Calculated properties

## orthorhombic scandium iodide (ScI3) (Cmcm)
HSE06+D3 results
calculated band-gap energy: 2.6 eV

## hexagonal AuCu2Hf3Zn3 (P-62m)
MACE-MPA-0 (machine-learned potential) results
remark: doubtful: it relaxed to a cell whose proportions differ from the given one's by over 8%
elastic stiffness constant C44: 60.56 GPa
ν_VRH: 0.356
polycrystalline P-wave velocity: 3.891 km/s
polycrystalline transverse sound velocity: 1.841 km/s
elastic-constant Debye temperature T_D: 241.0 K

## rhombohedral AlO6ScZn3 (R3m), at a pressure of 4.5 GPa
r2SCAN results
electron effective mass m*: 0.37 mₑ

## MgLa2CoO6 (R-3), -0.8% uniaxial strain along [0001]
PBEsol results
calculated band-gap energy: 0.0 eV

## trigonal Br2I4Sn3 (P-3m1)
GW (G0W0@r2SCAN) results
calculated band-gap energy: 2.7 eV

## trigonal AgCo4W3 (P3m1)
PBEsol results
theoretical density: 13.91 g cm⁻³
average nearest-neighbor distance: 2.510 angstrom
a-axis length: 2.690 angstrom
lattice constant c: 17.05 angstrom
W-site bond length averaged over the 12 nearest neighbours: 2.718 angstrom

## triclinic Cu2S2Se2SnZn (P1)
HSE06 results
calculated minimum vertical band gap: 1.064 eV

## trigonal Al5As4InP2 (P3m1)
HSE06 results
calculated band-gap energy: 1.5 eV

## Pt5Ag (P4/mmm), +0.8% biaxial strain in the (100) plane
LDA results
electronic density of states near the Fermi level (within about 0.2 eV): 1.397 states/eV per atom
strain energy per atom: 2.257 meV atom⁻¹
mean in-plane stress (negative in compression): 2.993 GPa

## NiAs-type MgTe (P63/mmc)
HSE06 results
a-axis length: 4.196 angstrom
lattice constant c: 6.830 angstrom
theoretical density: 4.844 g cm⁻³
average nearest-neighbor distance: 2.964 angstrom
shortest Te–X distance (X in the first shell): 2.964 angstrom
maximum distance from Te to its first-shell neighbors: 2.964 angstrom
observed: MgTe (wurtzite, P63mc): density 3.85 g/cm³

## tetragonal AgIn2LiTe4 (I-4)
PBEsol results
cell volume per atom: 33 A^3/atom

## MgSc2Sn2 (P4/mbm), on the lattice of MgSc2Ge2
LDA results
electronic density of states near the Fermi level (within about 0.2 eV): 0.410 states/eV per atom